DFT results

Q: What does MACE-MPA-0 (machine-learned potential) give for trigonal lanthanum yttriate (P3m1)?
A: The formation energy is -3.60 eV per atom.